First-principles data

Task: estimate the optB88-vdW//rev-vdW-DF2 result for CH3NH2 adsorbed on the ZrAl3(110) surface, D0₂₃ structure, Al-terminated (remark: the same calculation in rev-vdW-DF2 missed its lab check on binding energies).
Answer: Gibbs adsorption energy within the harmonic approximation at 200 °C and 10 Pa 0.10 eV, Gibbs adsorption energy within the harmonic approximation at 300 °C and 10 Pa 0.34 eV and Gibbs adsorption energy within the harmonic approximation at 400 °C and 10 Pa 0.58 eV